Computed values

r2SCAN predicts that BiHgNb5Ta [Cmcm] has a magnetic moment of 0.0 μB/atom.

HSE06 gives CrNbO4 (chromium niobate) [I4_1md] (remark: the magnetic order is undecided) a magnetic moment of 0.0 μB/atom.

r2SCAN predicts that LaBO3 (lanthanum borate) [Pnma] has a magnetic moment of 0.0 μB/atom.

r2SCAN+U predicts that CuCo2O4H [P2_1/m] has a magnetic moment of 0.0 μB/atom.

r2SCAN+D4 gives Sb2Te3 (antimony(III) telluride) [Pnma] a magnetic moment of 0.0 μB/atom.

r2SCAN gives Ba3HgNb2O9 [P-3m1] a magnetic moment of 0.0 μB/atom.

r2SCAN gives InZr [P4/mmm] a magnetic moment of 0.0 μB/atom.

r2SCAN predicts that Hg5Hf6C5 [P-3m1] has a magnetic moment of 0.0 μB/atom.